r2SCAN-D4//ωB97X-D3(BJ) gives gaseous SiH2ClBr (name: bromochlorosilane) (remark: this method's mean absolute error is over its lab check's limit) an ionization energy without geometry relaxation of 10.62 eV.

ωB97M-V//ωB97X-D3(BJ) predicts that gaseous OBr2 (name: oxygen dibromide) (remark: not checked against measurements) has an ionization energy without geometry relaxation of 10.20 eV, an E(neutral) − E(anion) with both at the neutral equilibrium geometry of 1.43 eV and an AEA of 2.46 eV.

B2GP-PLYP-D3(BJ)//ωB97X-D3(BJ) predicts that gaseous SiH3F (name: fluorosilane) has an ionization energy without geometry relaxation of 12.70 eV.

PBE0-D3(BJ)//ωB97X-D3(BJ) predicts that gaseous GeCl3(NiPr2) (name: trichloro(diisopropylamino)germane) (remark: not checked against measurements) has an ionization energy without geometry relaxation of 8.43 eV, an IE_ad of 7.93 eV, an AEA of 1.37 eV and an anion vertical electron detachment energy (VEDE) of 2.99 eV.

B2GP-PLYP-D3(BJ)//ωB97X-D3(BJ) predicts that gaseous MoO(OMe)2 (name: dimethoxooxomolybdenum) (remark: not checked against measurements; a ground state's spin is unsure) has an ionization energy without geometry relaxation of 7.11 eV, an IE_ad of 7.01 eV, an E(neutral) − E(anion) with both at the neutral equilibrium geometry of 0.26 eV and an AEA of 0.91 eV.

PBE0-D3(BJ)//ωB97X-D3(BJ) predicts that gaseous SiMe3(CH2Ph) (name: (benzyl)trimethylsilane) (remark: not checked against measurements) has an ionization energy without geometry relaxation of 8.19 eV and an IE_ad of 7.78 eV.

B2GP-PLYP-D3(BJ)//ωB97X-D3(BJ) predicts that gaseous AsH2(SiH3) (name: (silyl)arsine) (remark: not checked against measurements) has an ionization energy without geometry relaxation of 9.68 eV and an IE_ad of 8.81 eV.

r2SCAN-D4//ωB97X-D3(BJ) gives gaseous Mo(NtBu)F2 (name: (tert-butylimido)difluoromolybdenum) (remark: not checked against measurements) an ionization energy without geometry relaxation of 8.12 eV, an IE_ad of 7.63 eV, an E(neutral) − E(anion) with both at the neutral equilibrium geometry of 1.00 eV, an AEA of 1.10 eV and an anion vertical electron detachment energy (VEDE) of 1.14 eV.

PBE0-D3(BJ)//ωB97X-D3(BJ) gives gaseous HfH3 (name: hafnium trihydride) (remark: not checked against measurements) an ionization energy without geometry relaxation of 7.78 eV, an IE_ad of 7.35 eV and an E(neutral) − E(anion) with both at the neutral equilibrium geometry of 0.42 eV.

CCSD(T)//ωB97X-D3(BJ) predicts that gaseous 1,4-C6H4(NH2)2 (name: 1,4-diaminobenzene) has an ionization energy without geometry relaxation of 7.26 eV and an IE_ad of 6.77 eV.

r2SCAN-D4//ωB97X-D3(BJ) predicts that gaseous GeCl3(O2CH) (name: trichloro(formato)germane) (remark: not checked against measurements) has an ionization energy without geometry relaxation of 10.65 eV, an IE_ad of 10.10 eV, an E(neutral) − E(anion) with both at the neutral equilibrium geometry of 0.51 eV, an AEA of 2.11 eV and an anion vertical electron detachment energy (VEDE) of 3.67 eV.

ωB97M-V//ωB97X-D3(BJ) predicts that gaseous SnMeCl3 (name: trichloro(methyl)tin) (remark: not checked against measurements) has an ionization energy without geometry relaxation of 11.25 eV, an IE_ad of 10.46 eV, an E(neutral) − E(anion) with both at the neutral equilibrium geometry of 0.25 eV, an AEA of 1.74 eV and an anion vertical electron detachment energy (VEDE) of 3.17 eV.

ωB97M-V//ωB97X-D3(BJ) predicts that gaseous BHBr (name: bromohydridoboron) (remark: not checked against measurements) has an ionization energy without geometry relaxation of 8.47 eV, an E(neutral) − E(anion) with both at the neutral equilibrium geometry of 0.36 eV, an AEA of 0.95 eV and an anion vertical electron detachment energy (VEDE) of 1.65 eV.

r2SCAN-D4//ωB97X-D3(BJ) gives gaseous V(OMe)3 (name: trimethoxovanadium) (remark: not checked against measurements) an ionization energy without geometry relaxation of 6.90 eV, an IE_ad of 6.20 eV, an AEA of 0.60 eV and an anion vertical electron detachment energy (VEDE) of 1.37 eV.

r2SCAN-D4//ωB97X-D3(BJ) gives gaseous SnEt2 (name: diethyltin) (remark: not checked against measurements) an ionization energy without geometry relaxation of 7.55 eV, an IE_ad of 7.22 eV, an E(neutral) − E(anion) with both at the neutral equilibrium geometry of 0.87 eV, an AEA of 0.98 eV and an anion vertical electron detachment energy (VEDE) of 1.01 eV.

CCSD(T)//ωB97X-D3(BJ) predicts that gaseous Nb(SH) (name: (sulfanyl)niobium) (remark: not checked against measurements) has an ionization energy without geometry relaxation of 7.05 eV and an IE_ad of 7.03 eV.